Sr2HfTiO6 (I4/m), P substituting for O (4-fold site), 1 in 24 | PBE | a: 5.800 Å | cell length c: 8.078 Å | mean distance between the dopant and its 2 nearest neighbours: 2.421 Å | volume change per atom: 4.404 %